Crystal  Symmetry  Theory  Average Gd-site bond length (7 nearest neighbors) [Å]
GdYO4  Cm  PBEsol  2.351